Crystal, Symmetry, System, Functional, Remark, Result
ordered Sn0.125Si0.875C, "R3m, rhombohedral", [0001]–[1-100] shear strain: +3.6%, SevenNet-0+D3(BJ) (machine-learned potential), -, energy relative to the unstrained cell 4.326 meV/atom; shear stress 3.504 GPa
C4HfNbTa2, "Cmmm, orthorhombic", +1.5% uniaxial strain parallel to [100], PET-OMat-S (machine-learned potential), -, "energy relative to the unstrained cell 3.325 meV/atom; uniaxial stress, positive in tension 6.097 GPa"
ordered Sn0.5Si0.5O2, "Cmmm, orthorhombic", under biaxial strain of +3% in the (001) plane, PBE+D3, -, "energy relative to the unstrained cell 19.59 meV/atom; mean in-plane stress, positive in tension 9.599 GPa"
B6Ca, "Pm-3m, cubic", "uniaxial strain ∥ [001]: -2.25%, transverse dimensions constant", AM05, -, "energy relative to the unstrained cell 8.615 meV/atom; uniaxial stress, positive in tension -10.60 GPa"
PtNiGe2, P21/c, -1.2% uniaxial strain along [001], CHGNet 0.3.0 (machine-learned potential), doubtful: it relaxed to a cell whose proportions differ from the given one's by over 8%, "energy relative to the unstrained cell 0.699 meV/atom; uniaxial stress, positive in tension -1.145 GPa"
ordered Sn0.25Si0.25Ge0.5, "P3m1, trigonal", "under biaxial strain of +1.5% in the (0001) plane, other dimensions fixed", GGA-PBEsol, -, "energy relative to the unstrained cell 5.132 meV/atom; mean in-plane stress, positive in tension 2.280 GPa"
Pt4SSe4Te3, P3m1, -0.75% biaxial strain in the (0001) plane, PBE+D3(BJ), -, "energy relative to the unstrained cell 1.322 meV/atom; mean in-plane stress, positive in tension -1.388 GPa"
hexagonal-diamond Ge, "P6_3/mmc, hexagonal", "under biaxial strain of +3.6% in the (0001) plane, other dimensions fixed", GFN1-xTB (tight binding), -, "energy relative to the unstrained cell 29.13 meV/atom; mean in-plane stress, positive in tension 4.734 GPa"
Zn2SeTe, P3m1, -1.5% biaxial strain in the (11-20) plane, Stillinger-Weber (force field), -, "energy relative to the unstrained cell 4.614 meV/atom; mean in-plane stress, positive in tension -1.936 GPa"
ordered TiS0.5SeTe0.5, "P3m1, trigonal", under biaxial strain of +1.5% in the (0001) plane, rev-vdW-DF2, -, "energy relative to the unstrained cell 3.736 meV/atom; mean in-plane stress, positive in tension 1.780 GPa"
Y2GeMoS8, I-4m2, -1% biaxial strain in the (001) plane, PET-OMat-S (machine-learned potential), -, "energy relative to the unstrained cell 1.261 meV/atom; mean in-plane stress, positive in tension -0.826 GPa"
ordered Ga0.5Al0.5P, "Cm, monoclinic", "uniaxial strain ∥ [010]: +2.4%, transverse dimensions constant", SevenNet-l3i5 (machine-learned potential), -, "energy relative to the unstrained cell 4.933 meV/atom; uniaxial stress, positive in tension 3.104 GPa"
GeSiW, "Cm, monoclinic", +3% uniaxial strain parallel to [010], MACE-MPA-0 (machine-learned potential), -, "energy relative to the unstrained cell 17.70 meV/atom; uniaxial stress, positive in tension 12.75 GPa"
TaRu2Al, P4/mmm, -0.75% uniaxial strain along [100], PET-OMAD-S (machine-learned potential), -, "energy relative to the unstrained cell 0.876 meV/atom; uniaxial stress, positive in tension -2.566 GPa"
wurtzite ZnO, P63mc, -0.75% biaxial strain in the (0001) plane, Tersoff (force field), -, "energy relative to the unstrained cell 0.921 meV/atom; mean in-plane stress, positive in tension -1.685 GPa"
ordered W0.5Mo0.5SSe, "P-6m2, hexagonal", under biaxial strain of +1% in the (0001) plane, PBE+D3(BJ), -, "energy relative to the unstrained cell 2.838 meV/atom; mean in-plane stress, positive in tension 2.529 GPa"